Simulation summary

| Compound | Method | Remark | lg(k_fwd/s⁻¹) at 200 °C | lg(k_fwd/s⁻¹) at 300 °C | lg(k_fwd/s⁻¹) at 400 °C | lg(k_rev/s⁻¹) at 300 °C, site-normalised, unit coverages |
|---|---|---|---|---|---|---|
| reaction Ru(Cp)* → Ru* + (Cp)* on Ru(10-11) | harmonic transition-state theory on RPBE//rev-vdW-DF2 | the saddle has no imaginary mode on a rigid slab; the barrier may be too low, as DFT didn't follow the whole path; DFT didn't follow the whole path | -2.0 | 0.4 | 2.1 | 5.1 |